Calculations on the ligand transfer F* + SOCl2 → Cl* + SOFCl, which hands Cl to a top Sc atom (originally bonded to 5 F) on five-coordinate site of ScF3(100) (surface area of 1.62 nm² per cell) with transition-state theory on RPBE//r2SCAN+rVV10 (remark: r2SCAN+rVV10 missed its lab check on barriers; a lower path may exist) yield a log10 of the rate per vacant site in s⁻¹ for barrier crossing from the gas phase, 1 Torr and 150 °C of -9.6, a log10 of the rate per vacant site in s⁻¹ for barrier crossing from the gas phase, 1 Torr and 250 °C of -7.7, a log10 of the rate per vacant site in s⁻¹ for barrier crossing from the gas phase, 1 Torr and 350 °C of -6.4, a log10 of the kinetic constant in s⁻¹ for the adsorbed molecule passing over the barrier at 150 °C of -0.6, a log10 of the kinetic constant in s⁻¹ for the adsorbed molecule passing over the barrier at 250 °C of 1.9 and a log10 of the kinetic constant in s⁻¹ for the adsorbed molecule passing over the barrier at 350 °C of 3.6.
Calculations on Ta(CH3O)5(NH2)* → Ta(CH3O)5(NH)* + H* on the N-terminated ε-TaN(10-11) surface with RPBE//rev-vdW-DF2 yield a reaction barrier measured from the adsorbed reactant of 1.23 eV.
Calculations on an In atom (neighbours O at 2.13, 2.15, 2.17 and 2.32 Å; H at 2.22 Å; nearest metal Zn at 2.79 Å; 2.15 Å from the defect) with the most spin in its sphere at an O vacancy holding one H (charge 0; as H on metal; the missing O was bonded to 2 In and 1 Zn; nearest metals Zn at 2.0 Å, In at 2.1 Å, In at 2.6 Å, Zn at 2.8 Å and Zn at 3.0 Å) in amorphous In-Zn oxide (In:Zn = 1:5) with LAK on r2SCAN geometries (remark: not checked against measurements; a learned potential made the glass; it may ionize in a larger cell; the isotropic part lacks core polarization; this form is never the stable one in HSE06) yield an isotropic hyperfine constant A_iso of ¹¹⁵In of 2442 MHz, a ¹¹⁵In HFCC (smallest-magnitude principal component) of 2364 MHz, an A_mid(¹¹⁵In) (hyperfine principal value of intermediate magnitude) of 2369 MHz and a principal value of A(¹¹⁵In) with the largest magnitude of 2594 MHz.
With rev-vdW-DF2, we obtain for subsurface F interstitial in Ni-terminated δ-Ni2Si(100) (b<a<c axes, F at 1.9 atoms per nm², lowest-energy site in the 0–2.15 Å depth range) a wavenumber ν̃ of the lowest of three localised fluorine vibrations in a static lattice of 200 1/cm, a middle of the three vibrational frequencies of F (host atoms fixed) of 236 1/cm and a frozen-host frequency of the hardest of the three vibrational modes of the fluorine atom of 339 1/cm.
Calculations on gaseous PbOF2 (name: difluorooxolead) with binary-encounter-Bethe (BEB) theory on G0W0 levels//ωB97X-D3(BJ) (remark: not checked against measurements; too low, as an outer core shell is left out) yield an E(σ_max) for electron-impact ionization of 96 eV.
With LAK on r2SCAN geometries, we obtain for Ta_Ge-doped rutile-type GeO2 (P42/mnm) at 2.08% Ge-site occupancy (7.5×10^20 cm^-3) (periodically repeated neutral dopants, lattice constants fixed at the undoped r2SCAN values, no SOC) (remark: not checked against measurements; dopant states pin the Fermi level, so the carrier count is an estimate) a mean energy of the third-lowest majority-spin Ta d level in the conduction band above the valence band edge of 5.29 eV, a bottom of the third-lowest majority-spin Ta d level in the conduction band (above the valence band edge) of 5.24 eV, a top of the third-lowest majority-spin Ta d level in the conduction band (above the valence band edge) of 5.33 eV, a filling of the third-lowest majority-spin Ta d level in the conduction band of 0.0 % and a share on Ta of the third-lowest majority-spin Ta d level in the conduction band of 65 %.
With PBE0-D3(BJ)/SMD//B3LYP-D4, we obtain for the aqueous reaction Si(OH)2(NHSiH3)(OP(O)(OH)2) + H2O2 → SiH3(NH2) + Si(OH)2(OOH)(OP(O)(OH)2) (undissociated solutes at 1 mol L⁻¹ in pure water, no explicit solvent molecules) (remark: checked against only a few measurements) a ΔG_rxn at 25 °C of -7.5 kJ mol⁻¹.
With r2SCAN+rVV10, we obtain for HfO2:Ba (6.25 cat%) in the monoclinic P21/c phase with compensating V_O on 3.12% of sites (film constrained in plane to the (001) net of the polar phase, biaxially strained by -2%, own lowest-energy orientation, alloy modeled by one Hf30Ba2O62 SQS) (remark: the monoclinic phase is strongly distorted) a crystallographic density of 9.997 g/cc and an effective phonon frequency of the polar modes of 296 1/cm.
With HSE06 hybrid DFT, we obtain for Au on Si's site next to interstitial Fe in diamond cubic Si (space group Fd-3m) (charge +1, spin 1, about Cs symmetry, nucleus: Si with 4 Si at 2.34 to 2.36 Å, 5.93 Å from the atom with the most spin) (remark: may be spin-contaminated; the isotropic part lacks core polarization) an isotropic ²⁹Si hyperfine parameter A_iso of 7.27 MHz and a ²⁹Si anisotropic HFCC A_aniso (A∥ = A_iso + 2A_aniso) of 2.10 MHz.
Calculations on a surface Ti atom (bonded to 5 O, and to N of the adsorbate; 0.6 Å below the adsorbate-free surface's top heavy atom) beside intact adsorbed SiMe3(NMe2) on clean anatase TiO2(101) surface (at a coverage of 0.86/nm²) with r2SCAN ΔSCF on r2SCAN+rVV10 geometries (remark: its lab check passed, but had no case like this; its calibration, in a metal, may not carry over; less sure, as electrons probably drifted into a level that the hole pulls down; less sure for a transition metal in a compound) yield an E_B(Ti 2p3/2) (adsorbate-free surface E_vac = 0, calibrated to one experimental line) of 463.34 eV.
With HSE06 hybrid DFT, we obtain for an O vacancy with added N near the interface of amorphous SiO2 on amorphous InGaZnO4 (model 2) (1.3 Å into the amorphous InGaZnO4 from interface 2) (remark: one site in one model; a lower structure may be missing; includes a wider rearrangement of the stack; an unsure charge correction; not checked against measurements) a passivation energy with respect to molecular N2 for E_F at midgap of amorphous InGaZnO4 (exothermic < 0) of 1.02 eV and a defect passivation energy using NH3 precursor, 3/2 H2 released, mid-gap Fermi level of amorphous InGaZnO4 (negative = energy released) of 2.13 eV.
With r2SCAN meta-GGA, we obtain for an Al vacancy near the interface of Al2O3 on Al0.25Ga0.75N(0001) (0.8 Å into the Al0.25Ga0.75N from interface 1, the Ga face, (0001), of Al0.25Ga0.75N against Al2O3, at a site bonded to 3 N + 1 O, Fermi level at the VBM of Al0.25Ga0.75N, against fcc Al) (remark: one site in one model; includes a wider rearrangement of the stack; not converged with the cell's size; not checked against measurements) a formation energy of the defect with charge q = +2 of 6.63 eV and a formation energy of the defect with charge q = +1 of 7.77 eV.
Calculations on the GaN(10-10)-supported W_2 cluster (bare support) (lowest-energy isomer identified, without surface reaction) with DFT (PBEsol) (remark: the same calculation in r2SCAN+rVV10 missed its lab check; the intact adatom is only metastable; rests on an intact structure that is metastable against reacting with the surface) yield an average adatom–adatom binding energy per atom of the cluster, isolated-adatom reference (positive = attractive) of 0.75 eV and a ΔE for detaching one adatom to infinite separation on the surface of 1.50 eV.
With r2SCAN meta-GGA, we obtain for cubic Al3Sc (space group Pm-3m) (L12 phase, under P = 4 GPa, tensile loading along [111], remaining stress components relaxed, stress and strain referred to the hydrostatically compressed state) (remark: past the first instability in r2SCAN) an enthalpy per atom at 32.5% tensile strain relative to zero strain of 525.7 meV/atom.
With ωB97X-D3(BJ), we obtain for the addition reaction W((CH3)3CN)2(N(CH3)2)2 + H2O → W((CH3)3CNH)((CH3)3CN)(N(CH3)2)2(OH) in the gas phase a r(H···O) in the product (cleaved bond) of 3.65 Å, a Mayer bond order of the broken H-O bond in the product of 0.00, a length of the newly formed W–O bond in the product of 2.00 Å, a Mayer bond order (MBO) of the newly formed W–O bond in the product of 0.77, a length of the newly formed H–N bond in the product of 1.01 Å and a Mayer bond order (MBO) of the newly formed H–N bond in the product of 0.93.
With rev-vdW-DF2 on r2SCAN+rVV10 geometries, we obtain for the reaction Ge-S + H2 → Ge-H + H-S of one molecule with one Ge-S bond in glassy GeS2 (one representative site, d(Ge–S) = 2.26 Å, ∠Ge–S–Ge = 82°, attacked Ge bound to 4 S, leaving S to 2 Ge) (remark: barely checked against measurements; a learned potential made the glass; probably about 0.2 eV too low, to judge by coupled cluster on molecules) a transition state energy E_TS (referenced to the free gas and pristine glass) of 1.93 eV and a reaction barrier measured from the molecule's most stable state beside the bond of 1.70 eV.
Calculations on the band of the Mo-N stretch of N bonded to Mo and three Ti (mixed with the symmetric Ti-N stretch of N bonded to Mo and three Ti; one mode per cell) at the reacting site after the step N-H* + MoO2Cl2 → N-MoO2Cl* + HCl on TiN(111), with a full layer of NH in the places of the next N (0.9 nm² cell) with DFT (PBEsol) (remark: not checked against measurements; an idealized termination; the product may have lower forms) yield an IR intensity per cell with the field normal to the surface of 78 km/mol.
With r2SCAN on HSE06 geometries, we obtain for the Al–N complex (AlZr–NO) in ordered Hf0.5Zr0.5O2 (space group Pc) (polar orthorhombic phase, Hf and Zr in alternate (001) planes, charge -1, spin 1/2, on the O site with 1 Hf and 2 Zr at a mean 2.11 Å, about C1 symmetry, nucleus: O with 1 Al at 2.01 Å, 1 Zr at 2.01 Å and 1 Hf at 2.12 Å, 2.64 Å from the atom with the most spin) an oxygen-17 quadrupole coupling constant (QCC) of -1.53 MHz and a Voronoi spin population of the atom of 0.026 electrons.
With harmonic transition-state theory on optB88-vdW//rev-vdW-DF2, we obtain for the reaction Hf(HN(CH3)2)(N(CH3)2)3(NH2)* → Hf(N(CH3)2)3(NH2)* + HN(CH3)2* on Hf/N-terminated HfN(100) (remark: the same calculation in rev-vdW-DF2 missed its lab check on barriers) a log10(k_f/s⁻¹) at 200 °C of 5.5, a log10(k_f/s⁻¹) at 300 °C of 6.8, a log10(k_f/s⁻¹) at 400 °C of 7.8 and a log10 of the site-normalized backward rate constant in s⁻¹ at unit coverages, 300 °C of -0.8.
Calculations on an O atom (in CHO2; bonded to C, and to Y of the surface) of reacted HCOOH (split into CHO2 (on Y) and H (on O)) on fluorinated bixbyite Y2O3(111), with 3.1 bridging F per nm² (coverage 0.52 per nm²) with r2SCAN+rVV10 (remark: other products may be lower) yield an O-C bond distance of 1.24 Å, an interatomic distance of the O-Y bond (adsorbate to substrate) of 2.36 Å and a perpendicular height above the outermost heavy atom of the adsorbate-free substrate of 0.9 Å.
With r2SCAN+rVV10 with HSE06 band edges, we obtain for Br on Se's site in Ge4Se3S (space group P-1) (an ordered alloy, on the 2i site with 3 Ge neighbours at a mean 2.56 Å) (remark: this method missed its lab check) a highest stable charge state of 1 e and a lowest value of q among the stable charge states of -1 e.
Calculations on interstitial hydrogen in amorphous indium gallium zinc oxide (In:Ga:Zn = 10:1:1) (model 5 (177 atoms/cell), Fermi level at E_C, reservoir ½H2) with r2SCAN meta-GGA (remark: a learned potential made the glass; the activation energy is too high, to judge by measurements) yield a formation energy of the most stable site plus percolation barrier for migration, charge +1 of -0.53 eV.
With r2SCAN molecular dynamics, we obtain for one impact of a neutral 25 eV Ar atom on (001) surface of monoclinic HfO2, bare and reconstructed (normal incidence, impact parameter 1.65 Å to O (0.1 Å below the top) and 1.17 Å to another O (1.7 Å below the top), slab at 0 K, depths below the host's highest atom, negative above it) (remark: the total energy wasn't well conserved; one trajectory, not a mean) an E_kin,proj(t = 1.2 fs) of 25.02 eV, an E_kin,proj(t = 7.1 fs) of 24.94 eV, an E_kin,proj(t = 13 fs) of 24.33 eV, an E_kin,proj(t = 19 fs) of 22.29 eV, an E_kin,proj(t = 25.2 fs) of 19.48 eV and an E_kin,proj(t = 31.8 fs) of 15.18 eV.
With TASK, we obtain for N_O defect near the interface between amorphous Al2O3 and the amorphous InGaZnO4 beneath it (2.6 Å from interface 2 in a-Al2O3, coordinated by 2 Al) (remark: one site in one model; shallow levels aren't counted; includes a wider rearrangement of the stack; a more oxidized form may be more stable; a charge that is stable in HSE06 wasn't tried in r2SCAN; its depth differs with its charge) a thermodynamically stable charge state with E_F at the valence band maximum of amorphous InGaZnO4 of 5 e and a defect charge state with the Fermi level at the conduction band edge of amorphous InGaZnO4 of -1 e.